{"compound": "AgAuCu4", "space_group": "C2/m", "system": "-0.5% uniaxial strain along [010]", "method": "PBEsol", "D(E) averaged from about 0.4 eV below to about 0.4 eV above E_F [states/eV per atom]": 0.282, "ΔE vs. the undeformed cell [meV/atom]": 0.032, "longitudinal stress in uniaxial tension (+) or compression (−) [GPa]": -0.313}
{"compound": "tetragonal Na₂ScRuO₆", "space_group": "P4/mmm", "system": "P4/mmm site ordering, fraction of unlike pairs = 67%", "method": "rev-vdW-DF2", "D(E) averaged from about 0.4 eV below to about 0.4 eV above E_F [states/eV per atom]": 0.452, "spin polarization P close to the Fermi level [%]": 20.58, "maximum spin magnetic moment on a single atom [μ_B]": 0.318}
{"compound": "Li3MgRh4Zn4", "space_group": "Cm", "method": "r2SCAN+SOC", "D(E) averaged from about 0.4 eV below to about 0.4 eV above E_F [states/eV per atom]": 0.413}
{"compound": "TiNbMoCu", "space_group": "Pmmm", "system": "+1% biaxial strain in the (001) plane", "method": "PBEsol", "D(E) averaged from about 0.4 eV below to about 0.4 eV above E_F [states/eV per atom]": 0.871, "ΔE vs. the undeformed cell [meV/atom]": 2.218, "direction-averaged in-plane stress σ_ip (positive for tension) [GPa]": 2.513}
{"compound": "monoclinic Y₄Hf₂As₅P", "space_group": "Cm", "system": "-2.4% [010] uniaxial strain", "method": "PBEsol", "D(E) averaged from about 0.4 eV below to about 0.4 eV above E_F [states/eV per atom]": 0.284, "ΔE vs. the undeformed cell [meV/atom]": 5.432, "longitudinal stress in uniaxial tension (+) or compression (−) [GPa]": -3.289}
{"compound": "tetragonal Ti₄Mn₃Fe", "space_group": "I4/mmm", "system": "+1.6% strain along the [001] axis, no transverse cell relaxation", "method": "PBEsol", "D(E) averaged from about 0.4 eV below to about 0.4 eV above E_F [states/eV per atom]": 1.086, "ΔE vs. the undeformed cell [meV/atom]": 3.607, "longitudinal stress in uniaxial tension (+) or compression (−) [GPa]": 5.671}
{"compound": "orthorhombic SrLaVO₄", "space_group": "Cmcm", "method": "PBEsol", "D(E) averaged from about 0.4 eV below to about 0.4 eV above E_F [states/eV per atom]": 0.335, "spin polarization P close to the Fermi level [%]": 53.73, "maximum spin magnetic moment on a single atom [μ_B]": 1.270, "energy difference ΔE with respect to the Cmmm phase [meV/atom]": -2.72}
{"compound": "trigonal ZrSn₃S₇Te", "space_group": "P3m1", "system": "-1.6% [11̄00] uniaxial strain", "method": "r2SCAN+rVV10", "D(E) averaged from about 0.4 eV below to about 0.4 eV above E_F [states/eV per atom]": 0.164, "ΔE vs. the undeformed cell [meV/atom]": 2.125, "longitudinal stress in uniaxial tension (+) or compression (−) [GPa]": -1.665}